Computed values

O vacancy near the interface of a SiO₂ layer on top of Si₃N₄, a-SiO₂ side, 1.5 Å from interface 1, site with 2 Si nearest neighbors / hybrid DFT (HSE06) (remark: one site in one model; includes a wider rearrangement of the stack; the carrier is trapped on other atoms nearby; not converged with the cell's size; this method missed its lab check) / effective correlation energy U (charge +1): -2.08 eV
β-Si3N4(0001) with 6.0 NH2 and 6.0 NH per nm², band of the wag of NH2 bonded to Mo and Si (mixed with the twist of NH2 bonded to Mo and Si; one mode per cell) at the reacting site after the step Mo(CO)6 → Mo(CO)5* + CO, 1.5 nm² cell / r²SCAN+rVV10 (remark: such values missed their lab check in r2SCAN+rVV10; the product may have lower forms) / harmonic wavenumber: 1004 cm-1
LaO⁻ + Br dissociation channel of electron attachment to an isolated LaOBr molecule / CCSD(T)//ωB97X-D3(BJ) (remark: not checked against measurements) / thermochemical threshold energy at 0 K: 3.17 eV
aqueous oxidation of the Si-H bond of Si(NH2)3-H (a cluster model of hydrogen-rich nitride or polysilazane) by H2O2, +3 explicit H₂O, c(etchant) = 1 mol/L, stepwise oxidation, alternative to the most favorable path found / DLPNO-CCSD(T)/CBS//B3LYP-D4 plus ωB97M-V/SMD solvation (remark: this method missed its lab check; the vibrations don't confirm a saddle) / Gibbs energy barrier at 25 °C (largest rise from the reactants or any minimum reached first): 65.3 kJ/mol